Ga₂ScLa (#123) by HSE → elastic stiffness constant C13 48.40 GPa, elastic stiffness constant C33 117.7 GPa, elastic stiffness constant C44 57.56 GPa, VRH Poisson's ratio 0.257
ReCs₃O₄ (#121) by GGA-PBEsol → elastic stiffness constant C13 21.56 GPa, elastic stiffness constant C33 25.50 GPa, elastic stiffness constant C44 11.03 GPa, VRH Poisson's ratio 0.329, aggregate compressional wave velocity VP 2.744 km s⁻¹, speed of sound (shear waves, polycrystal) 1.386 km s⁻¹
LaTlSe2 (R-3m) by GGA-PBEsol → elastic stiffness constant C13 29.70 GPa, elastic stiffness constant C33 58.33 GPa, elastic stiffness constant C44 26.24 GPa, VRH Poisson's ratio 0.280, aggregate compressional wave velocity VP 3.179 km s⁻¹, speed of sound (shear waves, polycrystal) 1.759 km s⁻¹
gold(I) fluoride (AuF) (#141) by GGA-PBEsol → elastic stiffness constant C13 23.95 GPa, elastic stiffness constant C33 43.08 GPa, elastic stiffness constant C44 11.28 GPa, VRH Poisson's ratio 0.359, aggregate compressional wave velocity VP 1.957 km s⁻¹, speed of sound (shear waves, polycrystal) 0.919 km s⁻¹
ordered In₀.₂Al₀.₈P (#119) by GGA-PBEsol → elastic stiffness constant C13 63.76 GPa, elastic stiffness constant C33 118.9 GPa, elastic stiffness constant C44 54.90 GPa, VRH Poisson's ratio 0.282, empirically estimated Vickers hardness 6.387 GPa, aggregate compressional wave velocity VP 6.885 km s⁻¹
Al4AsSb3 (I-42m) by GGA-PBEsol → elastic stiffness constant C13 43.59 GPa, elastic stiffness constant C33 85.86 GPa, elastic stiffness constant C44 39.57 GPa, VRH Poisson's ratio 0.273, empirically estimated Vickers hardness 4.661 GPa, aggregate compressional wave velocity VP 4.899 km s⁻¹
Ni₂YGe (#166) by GGA-PBEsol → elastic stiffness constant C13 69.87 GPa, elastic stiffness constant C33 130.4 GPa, elastic stiffness constant C44 27.23 GPa, intraband plasma frequency ωp (isotropic average) 5.640 eV, bare in-plane plasma frequency ωp,ab 6.168 eV, c-axis Drude plasma frequency 4.398 eV
MgBaTe₂ (#166) by DFT-LDA → elastic stiffness constant C13 32.38 GPa, elastic stiffness constant C33 71.17 GPa, elastic stiffness constant C44 27.50 GPa, VRH Poisson's ratio 0.293, aggregate compressional wave velocity VP 3.665 km s⁻¹, speed of sound (shear waves, polycrystal) 1.982 km s⁻¹